Compound & Case & Functional & Remark & Result \\
\hline
reaction Ir(EtCp)(cod)(g) + 81/2 O3(g) → Ir(s) + 15 CO2(g) + 81/2 O2(g) + 21/2 H2O(g) & cod: 1,5-cyclooctadiene & r2SCAN+rVV10//rev-vdW-DF2 & this method missed its lab check, putting depositions too far uphill & electronic energy of reaction -156.11 eV; reaction free energy at 200 °C with each gas at 1 bar -172.70 eV; reaction free energy at 300 °C with each gas at 1 bar -176.30 eV; reaction free energy at 400 °C with each gas at 1 bar -179.80 eV \\
Si3≡Si• dangling bond near the HfSiO4/Si(001) interface & 0.5 Å into the Si from interface 2, the lower (001) face of Si against HfSiO4, total charge +1, reaction: Si-H + H on an anion → bare Si + H2 & r2SCAN & one path at one site in one model; the H2 is bound to the site; the end is hardly a minimum; the same calculation in HSE06 missed its lab check & reverse activation energy 0.03 eV \\